Calculated properties

Within HISS, tetragonal CuHg2AlSe4 (copper mercury aluminum selenide) (No. 121) is found to have a conduction-band effective mass of 0.11 mₑ.
Within DFT (r2SCAN), monoclinic CsZnInBr2Cl4 (No. 5) is found to have a conduction-band effective mass of 0.74 mₑ.
orthorhombic Cd2ZnS2Te (No. 44) was studied in hybrid DFT (HSE06), where its conduction-band effective mass equals 0.15 mₑ.
monoclinic Mg2Cd3ZnO6 (magnesium cadmium zinc oxide) (No. 5) was studied in DFT (PBEsol), where its conduction-band effective mass equals 0.26 mₑ.